First-principles data

CrTi$_4$N$_5$ (#139), double counting: fixed, bands: r2scan, kelvin: 600 by r2SCAN+DMFT at 600 K with a fixed double counting, paramagnetic, with an assumed rate for phonons (remark: with mostly assumed scattering) => electrical resistivity ρ of the paramagnetic phase at 600 K from DMFT 41 uOhm cm, thermopower S (DMFT, PM phase, 600 K) 0.1 μV/K
BiScSe3 (Pnma) by r2SCAN+rVV10 => calculated electronic band gap 1.34 eV
Mg2HgZn2Se5 (C2), temperature: 300 by DFT (r2SCAN) => r2SCAN-BTE phonon thermal conductivity at 300 K, maximised over all directions 2.83 W/mK, lattice contribution to the thermal conductivity at 300 K (directional average, single isotope per element, r2SCAN + BTE) 2.69 W/mK, 4ph scattering rate Γ$_{4ph}$ normalised by the total rate for heat-carrying modes at 300 K (BTE with r2SCAN force constants) 18.0 %, phonon MFP at 50% of cumulative κ$_L$ at 300 K from the Boltzmann transport equation with r2SCAN 134.0 nm, aa component of the lattice thermal conductivity tensor at 300 K (BTE with r2SCAN force constants) 2.54 W/mK, phonon thermal conductivity along b at 300 K from r²SCAN Boltzmann transport calculations 2.65 W/mK
(110)-oriented Ag$_2$HgSiSe$_2$S$_2$ surface (#31) by DFT (r2SCAN) => surface energy σ 0.16 J/m2
AgGaSeS (#9) by perturbation theory (r2SCAN) => AMSET input high-frequency relative permittivity 6.9
Na$_2$MgSiO$_4$ (#7) by strained cells' levels (r2SCAN, without spin-orbit coupling) => electron deformation potential 3.1 eV
CaMn$_2$SnO$_6$ (#4) by r2SCAN+U => calculated electronic band gap 1.24 eV
chalcopyrite MgGeP$_2$, pair: Ge Mg by a learned potential => lowest energy to swap two atoms with a machine-learned force field (MLFF-optimized cells, not reoptimized by DFT) 1.70 eV, energy above the parent crystal of the most favorable other chemical ordering, from a machine-learning interatomic potential in cells optimized by it and not by DFT (smallest cells, or any if clearly below the parent) 51 meV per atom
(210)-oriented ZrNbSi surface (#62) by DFT (r2SCAN) => surface energy σ 2.13 J/m2
Cs$_2$Mg$_3$Te$_4$ (#72) by DFT (r2SCAN) => elastic shear modulus 10 GPa, E-modulus 26 GPa
(110)-oriented Tc$_3$Fe$_{13}$ surface (#38) by DFT (r2SCAN) => surface energy σ 2.71 J/m2
MgZn$_2$Se$_3$ (#9) by r2SCANh => formation energy per atom -1.09 eV per atom